DFT results

r²SCAN run on HfZnGa6 [P4/mmm] finished: Zn quadrupolar coupling constant CQ (absolute value) = 8.01 MHz, highest-frequency Zn NQR line = 2.40 MHz
r2SCAN+rVV10 run on monoclinic KNa2GaI4 [P2/m] finished: Ga quadrupolar coupling constant CQ (absolute value) = 1.25 MHz, highest-frequency Ga NQR line = 0.654 MHz
r²SCAN run on monoclinic CaMg14Co [Pm] finished: Co quadrupolar coupling constant CQ (absolute value) = 26.6 MHz, highest-frequency Co NQR line = 5.22 MHz
r²SCAN run on ScNbNi2Sn2 [R3m] finished: Nb quadrupolar coupling constant CQ (absolute value) = 20.0 MHz, highest-frequency Nb NQR line = 3.34 MHz
r2SCAN+rVV10 run on monoclinic AcSeS [P2_1/c] finished: S quadrupolar coupling constant CQ (absolute value) = 4.86 MHz, highest-frequency S NQR line = 2.61 MHz
r²SCAN run on Hf4NiZn [P4/mcc] finished: Ni quadrupolar coupling constant CQ (absolute value) = 3.53 MHz, highest-frequency Ni NQR line = 1.76 MHz, Zn-site Vzz = 4.92 ×10²¹ V/m², asymmetry parameter of the electric field gradient at Zn = 0.00, Zn quadrupolar coupling constant CQ (absolute value) = 14.5 MHz, highest-frequency Zn NQR line = 4.35 MHz
r²SCAN run on tetragonal Sc2OsZn [P4/mmm] finished: Zn quadrupolar coupling constant CQ (absolute value) = 1.54 MHz, highest-frequency Zn NQR line = 0.461 MHz
r2SCAN+rVV10 run on BaAg3Sb2 [P-3m1] finished: Sb quadrupolar coupling constant CQ (absolute value) = 60.5 MHz, highest-frequency Sb NQR line = 18.2 MHz
r²SCAN run on NbPd2Au [Pmmn] finished: Pd quadrupolar coupling constant CQ (absolute value) = 19.9 MHz, highest-frequency Pd NQR line = 5.56 MHz
r²SCAN run on tetragonal ZnGa2Sn2 [P4/mbm] finished: Ga quadrupolar coupling constant CQ (absolute value) = 12.8 MHz, highest-frequency Ga NQR line = 6.96 MHz, Sn-site Vzz = -6.09 ×10²¹ V/m², asymmetry parameter of the electric field gradient at Sn = 0.01
r²SCAN run on Pr4MgCo [F-43m] finished: Co quadrupolar coupling constant CQ (absolute value) = 39.9 MHz, highest-frequency Co NQR line = 8.55 MHz
r2SCAN+rVV10 run on orthorhombic Ba2ZnP2 [Ibam] finished: Zn quadrupolar coupling constant CQ (absolute value) = 0.100 MHz, highest-frequency Zn NQR line = 0.029 MHz, P-site Vzz = -3.34 ×10²¹ V/m², asymmetry parameter of the electric field gradient at P = 0.23
r²SCAN run on Na4Al3Si3O12I [P-43n] finished: O quadrupolar coupling constant CQ (absolute value) = 3.75 MHz, highest-frequency O NQR line = 1.11 MHz, I-site Vzz = 0.00 ×10²¹ V/m²
r²SCAN run on hexagonal MgIrZnSi [P6_3mc] finished: Zn quadrupolar coupling constant CQ (absolute value) = 6.24 MHz, highest-frequency Zn NQR line = 1.87 MHz, Si-site Vzz = 7.42 ×10²¹ V/m², asymmetry parameter of the electric field gradient at Si = 0.00
r2SCAN+U run on rhombohedral Na2Mn(CO3)2 [R-3] finished: O quadrupolar coupling constant CQ (absolute value) = 7.81 MHz, highest-frequency O NQR line = 2.07 MHz
r²SCAN run on MgRh3Zn4 [P4/mmm] finished: Zn quadrupolar coupling constant CQ (absolute value) = 7.23 MHz, highest-frequency Zn NQR line = 1.97 MHz